Formula	System	Theory	Remark	log10 of the reaction rate constant k in s⁻¹ at 25 °C, starting from the molecular precursor state beside the bond	log10 per-bond rate (s⁻¹, equilibrated with 1 bar of gas, 25 °C)
silicon-rich amorphous SiN:H network in which H makes up 13% of the atoms (Si₅₂N₅₆H₁₆ cell)	reaction Si-H + HF → Si-F + H2 of one molecule with one Si-H bond, for one reaction site picked to give a low-energy transition state, where H bonded to 1 Si is displaced from Si bonded to 1 H and 3 N, breaking a 1.47 Å bond	transition-state theory on r²SCAN+rVV10	not checked against measurements; the glass is a bond-switching model; may be several orders of magnitude too high; the highest of 2 saddles; the H passes by way of another atom; no tunnelling or back reaction	11.7	-11.1
porous organosilica glass (SiCOH) with Me/Si = 2/3 (simulation cell: Si₂₇C₁₈O₄₅H₅₄)	reaction Si-O + NH3 → Si-NH2 + H-O of one molecule with one Si-O bond, one typical bond, r = 1.62 Å, θ(Si–O–Si) = 141°, nearest neighbors of attacked Si: 3 O and 1 C, of leaving O: 2 Si	transition-state theory on r²SCAN+rVV10	not checked against measurements; the glass is a bond-switching model; may be several orders of magnitude too high; no tunnelling or back reaction	-19.6	-21.4